First-principles data

Task: estimate the DFT (LDA) result for a neutral iridium-site vacancy in Cu3Au-type HfIr3 (32-atom host supercell).
Answer: DOS within ~0.4 eV of EF 0.802 states/eV per atom

Q: What does DFT-r2SCAN give for Ta substituting for Zr in HfZrMo4 (space group F-43m) (1 in 4)?
A: The DOS within ~0.4 eV of EF is 0.519 states/eV per atom.